Computed values

We ran r2SCAN+rVV10 on Bi₃Ni₃Ti₂ (space group P3̄1m, no. 162) and found that its largest local moment is 0.23 μB, its μ0M is 0.01 T and its magnitude of the spin polarisation of the Fermi-level density of states is 1 %.

When HfSc₂Si (space group I4₁, no. 80) is calculated with r2SCAN, the largest local moment is 0.20 μB, the μ0M is 0.00 T, the magnitude of the spin polarisation of the Fermi-level density of states is 0.00 % and the energy change from FM to the most stable non-FM ordering is -4 meV per magnetic atom.

When WNb₇Ti₂Te₄Se₁₂ (space group P6̄m2, no. 187) is calculated with r2SCAN, the largest local moment is 0.84 μB, the μ0M is 0.00 T, the magnitude of the spin polarisation of the Fermi-level density of states is 0.00 % and the energy change from FM to the most stable non-FM ordering is -81 meV per magnetic atom.

When GeRu₂O₇ (space group Pnna, no. 52) is calculated with r2SCAN+rVV10, the largest local moment is 0.99 μB, the μ0M is 0.00 T and the energy change from FM to the most stable non-FM ordering is -125 meV per magnetic atom.

When AuMnTiP (space group Pm, no. 6) is calculated with r2SCAN+rVV10, the largest local moment is 4.14 μB, the μ0M is 0.46 T, the magnitude of the spin polarisation of the Fermi-level density of states is 14 % and the energy change from FM to the most stable non-FM ordering is -14 meV per magnetic atom.

When L12 IrMn₃ is calculated with r2SCAN, the largest local moment is 3.74 μB, the μ0M is 0.78 T, the magnitude of the spin polarisation of the Fermi-level density of states is 37 % and the energy change from FM to the most stable non-FM ordering is -398.9 meV per magnetic atom. As measured, it has an ordered moment of 2.6 μB (L12 (AuCu3 type), for Mn).

When LaMn3V4O12 (space group Im-3) is calculated with r2SCAN+U, the largest local moment is 3.64 μB, the μ0M is 1.11 T and the energy change from FM to the most stable non-FM ordering is 21 meV per magnetic atom.

We ran r2SCAN on Cr₂La₂B₃ (space group C2/m, no. 12) and found that its largest local moment is 1.96 μB, its μ0M is 0.00 T, its magnitude of the spin polarisation of the Fermi-level density of states is 0.00 % and its energy change from FM to the most stable non-FM ordering is -94 meV per magnetic atom.